Computed values

compound  space group  system  functional  remark  result
Ta2C  P-3m1  Cd on C's site, rich limits set by the pure elements or spontaneous vacancies, ignoring other compounds  PBEsol on r²SCAN geometries  not checked against measurements  solution energy of Cd under Ta-rich conditions, relative to bulk Cd 7.33 eV; solution energy of Cd under C-rich conditions, relative to bulk Cd 9.33 eV
Hf-site Gd at the (011) head-to-tail 90° domain boundary in ferroelectric Pca21 Hf0.5Zr0.5O2  -  a twin that exchanges b and c, by the operation (a,c,b), cations ordered in planes that alternate along a, charge -1, defect at (0, 0, 0) of the non-polar parent's cell, one defect per 75 Å² of wall, wall moving with oxygen staying in its cation tetrahedron  PBEsol on r²SCAN+rVV10 geometries  not checked against measurements  clean-wall barrier for an equal wall area 0.068 eV
amorphous oxide of In and Ga in the atomic ratio 1:1  -  O atom (neighbours Ga at 1.90 Å (which has 4 O), Ga at 1.93 Å (4 O), Ga at 1.98 Å (5 O); 2.38 Å from the defect) at an O vacancy (charge 0; the missing O was bonded to 3 Ga; nearest metals Ga at 1.5 Å, Ga at 1.6 Å, Ga at 2.4 Å, In at 3.4 Å and Ga at 3.4 Å)  r2SCAN  not checked against measurements; a learned potential made the glass; with the core hole its sign may differ  initial-state ΔBE(O 1s) vs. the O mean in the defect-free film 0.71 eV; defect-induced initial-state shift in the O 1s binding energy of the same atom 0.37 eV
molybdenum at the coincidence-lattice interface between Cu(111) and the N-terminated (000-1) face of wurtzite-structure AlN  -  areal solute density 1/0.72 nm⁻², commensurate 13:9 surface cells, θ = 13.9°, ε(AlN) = -2.2%, -2.2%  RPBE  the same calculation in r2SCAN missed its lab check; an idealized interface, with no sites tried inside the AlN; the cell's two interfaces act on each other across the thin layer; the fracture surfaces are metastable; the conductor would break within itself first  ΔW_sep per solute atom (Rice-Wang), solute on the Cu fracture surface, negative for embrittlement 0.13 eV
anatase-type TiO2 with Ti-site co-doping by 1 La and 1 Sb per 16 formula units  -  lowest-energy configuration found, zero stress, space group P1, axes of the ideal anatase cell with a ≤ b  PBEsol  not checked against measurements; functionals give different space groups; includes local shifts around the defects  site-averaged Ti polar displacement δa 0.022 Å; mean polar off-centring of titanium along the b axis 0.006 Å; avg. Ti polar shift ∥ c 0.037 Å
ordered Hf0.5Zr0.5O2  Pc  nearest-neighbor Sc_Hf–Sc_Hf pair, polar orthorhombic phase, Hf and Zr in alternate (001) planes, charge 0, atom: Sc with 7 O at 2.10 to 2.37 Å, part of the defect  r²SCAN ΔSCF  such values missed their lab check, which had only other elements  Sc 2p core-level binding energy shift relative to substitutional Sc on the Hf site in charge state -1 0.21 eV; initial-state component of the Sc 2p XPS chemical shift, referenced to scandium substituting for hafnium in the -1 charge state 0.21 eV; final-state contribution to the Sc 2p core-level shift relative to Sc on the Hf site in charge state -1 0.00 eV
Mo at the Σ3 (112)[1-10] symmetric tilt grain boundary (coherent twin) in bcc W  -  substituting for W, 2.71 solute atoms per nm²  r²SCAN + Landauer transport  this method missed its lab check on pure metals' clean boundaries; may not be converged  RA_doped − RA_clean -0.005 fΩ m²; resistance–area product (RA) 0.990 fΩ m²; average reflection probability R 45.3 %; Landauer–Büttiker conductance per unit area 0.4577 ×10¹⁵ S/m²
β-Si3N4(0001) with 6.0 F and 6.0 NH per nm²  -  surface F atom (bonded to Si, and to Ta of the adsorbate; level with the adsorbate-free surface's top heavy atom) beside intact adsorbed TaCl5, coverage 0.67 per nm²  r²SCAN ΔSCF on r²SCAN+rVV10 geometries  its lab check passed, but had no case like this  BE(F 1s) relative to E_vac of the surface prior to adsorption (single-line experimental calibration) 692.51 eV
solid Fe(C11H16O2)(CO)3 (C11H16O2 has SMILES CC(C)(C)C(=O)OC1=CC=CCC1)  -  molecular crystal, space group P21/c, 4 formula units per primitive cell  PBE0-D4//rev-vdW-DF2  the same calculation in rev-vdW-DF2 missed its lab check on differences between like compounds  E_sub (no ZPE or thermal corrections) 93.8 kJ mol⁻¹; heat of sublimation at 298 K (approximated as static energy − 2RT) 88.9 kJ mol⁻¹; van der Waals (D4) contribution to the static-lattice sublimation energy 102.4 kJ mol⁻¹
α-GaN  -  nearest-neighbor Mn_Ga–P_N pair, charge +2, spin 1, about C3v symmetry, nucleus: Ga with 4 N at 1.93 to 1.95 Å, 5.77 Å from the atom with the most spin, mean of 6 alike  HSE06  the isotropic part lacks core polarization  gallium-69 contact hyperfine constant 1.95 MHz; anisotropic part (A∥ − a_iso)/2 of the ⁶⁹Ga hyperfine interaction 0.13 MHz
amorphous oxide of Ga and Zn in the atomic ratio 1:1  -  Ga atom (bonded to 4 O; 3.84 Å from the defect) at an O vacancy holding one H (charge +1; as H on metal; the missing O was bonded to 1 Ga and 3 Zn; nearest metals Zn at 2.0 Å, Zn at 2.0 Å, Ga at 2.1 Å, Zn at 2.1 Å and Ga at 3.2 Å)  r2SCAN  such values missed their lab check; a learned potential made the glass  ⁷¹Ga quadrupolar coupling constant C_Q -13.7 MHz; EFG tensor asymmetry 0.69
Ni2Al3  P-3m1  D513 structure, in shear on (10-11) along [-12-10], other stresses relaxed  r2SCAN  the indices depend on the axes' setting, which may be turned 180° about c from the usual one  true stress in shear at 1.4% strain 1.35 GPa; true stress in shear at 3.5% strain 3.35 GPa; true stress in shear at 7% strain 6.57 GPa; true stress in shear at 10.5% strain 9.62 GPa; true stress in shear at 14% strain 12.3 GPa; true stress in shear at 17.5% strain 14.6 GPa
a shorted capacitor of polar (Pca21) Hf0.5Zr0.5O2 (001) between Si-ended CoSi2(001) electrodes  -  8 cation planes thick, ordered alloy, fluorite-type CoSi2 strained to fit the film, abrupt single-domain model, polarization counted from cubic fluorite, with 1/2 O removed and 1/2 N added for each outermost cation at its top interface, polarized away from the top interface  r²SCAN+rVV10  the same calculation in HSE06 missed its lab check; the electrode is strained by up to 5.1%  electron injection barrier at the electrode from which the polarization points away 1.52 eV; n-type SBH (polarization into the interface) 1.53 eV; hole injection barrier at the electrode from which the polarization points away 3.06 eV; hole Schottky barrier height with polarization pointing toward the interface 3.05 eV
zinc-blende GaP  F-43m  Co on Ga's site, net spin 2 μB at charge 0 and 3 μB at charge -1  r2SCAN  depends on the cell's size; such energies were too low in their lab check  vertical emission energy for radiative electron capture at charge state 0 1.57 eV; E_opt (vertical), electron photoionization to the conduction band from charge -1 1.71 eV; vertical emission energy for radiative hole capture at charge state -1 0.14 eV; vertical hole photoionization energy of the defect in charge state 0 0.28 eV
bare Ag(111)  -  ordered monolayer of the sulfonic acid C18H38O3S (R-SO3H → RSO3* + ½ H2, R = octadecyl)  rev-vdW-DF2  this kind of calculation missed its lab check  packing density with the lowest energy per molecule among 3.47, 3.97 and 4.63 4.63 molecules/nm²
SiH3N(CH3)2* → N(CH3)2* + SiH3* step on a mixed Co/Si-terminated CoSi(100) slab carrying 2.6 co-adsorbed acac per nm²  -  1.56 nm² cell, acac: acetylacetonate  optB88-vdW//rev-vdW-DF2  the same calculation in rev-vdW-DF2 missed its lab check on clean surfaces' barriers; it may split as it lands; only an estimate, as no saddle converged  activation barrier relative to the adsorbed reactant 1.49 eV